Simulation summary

Ba1 Sr2 Te3 in P3̄m1
functional: r2SCAN with spin–orbit coupling
thermopower S (undoped, c direction, 900 K): -297 uV/K

russellite Bi₂WO₆, W interstitial, in the growth that favours it most
functional: r2SCAN with HSE06 band edges
E_form at the VBM (q = +6): -11.47 eV
E_form at the VBM (q = +4): -6.38 eV

Rb in Im3̄m
functional: optB86b-vdW
shear modulus (isotropic average): 0.979 GPa
isotropic modulus of elasticity E: 2.66 GPa
polycrystalline Poisson's ratio ν: 0.357
elastic stiffness constant C11: 3.5 GPa
elastic stiffness constant C12: 2.9 GPa
elastic stiffness constant C13: 2.9 GPa
experiment: shear modulus 0.91 GPa (bcc, 298 K), Young's modulus 2.35 GPa (bcc, 300 K, annealed), Poisson's ratio 0.3 (bcc), C11 2.96 GPa (cubic, single crystal, 170 K), C12 2.45 GPa (single crystal, 298 K)

Fe1 Sb1 V1 in P3̄m1
functional: r2SCAN
occupation n_5p per Sb atom: 3.8
centroid of the occupied Sb 5p PDOS (EF = 0): -4.43 eV

La1 Mn1 Ni1 Si2 in I4̄m2
functional: r2SCAN
TC: 486 K
magnetic transition temperature from mean-field theory (MFT): 588 K
θCW: 588 K
magnon band width: 100 meV
spin wave stiffness D: 379 meV Å²
micromagnetic exchange constant: 7.0 pJ/m

Cu1 F1 Nb1 O3 in P1̄, Cu 2p core level, reference: copper, in space group 225
functional: r2SCAN
remark: Divalent Cu's line probably comes out about 2 eV too low, so even the shift's sign may be wrong
binding energy with respect to the top of the valence band: 930.76 eV
XPS chemical shift: -1.94 eV
core-level shift due to final-state effects: -1.06 eV

P63/mmc Ho(10-10) on C2/c LuNbO4(010)
functional: r2SCAN+rVV10
remark: this method failed a lab check: work of separation
separation work: 1.45 J m-2

K1 O6 Pt1 Sr3 in R3̄c
functional: HSE06
magnitude of the largest Pt magnetic moment within atomic spheres: 0.43 Bohr magnetons

Bi1 Cs1 F6 Na1 in P3̄1c
functional: r2SCAN
electron eff. mass (ab plane): 13 m₀

Au2 La1 in P6/mmm
functional: r2SCAN
Au quadrupolar coupling magnitude: 471 MHz
highest ν_NQR(Au): 235 MHz

CuAuGe in P4/nmm
functional: r2SCAN
gold electric field gradient (Vzz): -8.10 ×10²¹ V/m²
asymmetry parameter of the electric field gradient at Au: 0.00

Ca1 Cl8 Ir1 Li2 in P1̄
functional: r2SCAN+rVV10 shifted to the HSE06 gap
direct absorption coefficient at 589 nm: 9.5 per μm
maximum theoretical PV efficiency for a 0.5-micrometer-thick absorber (direct absorption only): 28.8 %

Au1 La2 Zn5 in Cmcm, Au-197 Moessbauer spectrometry
functional: r2SCAN
QS(Au): 3.97 mm/s
gold electric field gradient (Vzz): 36.4 ×10²¹ V/m²
asymmetry parameter of the electric field gradient at Au: 0.42

Ni1 Pt1 in Pmmn
functional: r2SCAN with spin–orbit coupling
orbital moment per Ni atom (M ∥ c): 0.036 Bohr magnetons
orbital moment per Pt atom (M ∥ c): 0.096 Bohr magnetons
orbital moment μL of Ni for spins parallel to the a axis: -0.005 Bohr magnetons
orbital moment μL of Pt for spins parallel to the a axis: 0.128 Bohr magnetons

Au2 N2 Sr5 in C2/m, Au-197 Moessbauer spectrometry
functional: r2SCAN+rVV10
QS(Au): -1.17 mm/s
gold electric field gradient (Vzz): -11.0 ×10²¹ V/m²
asymmetry parameter of the electric field gradient at Au: 0.05

B2 K2 S7 in C2/c, free holes
functional: HSE06 with spin–orbit coupling
peak thermoelectric power factor per relaxation time at 300 K: 5.9 ×10¹⁰ W/(m K² s)
peak thermoelectric power factor per relaxation time at 600 K: 9.8 ×10¹⁰ W/(m K² s)
peak thermoelectric power factor per relaxation time at 900 K: 12 ×10¹⁰ W/(m K² s)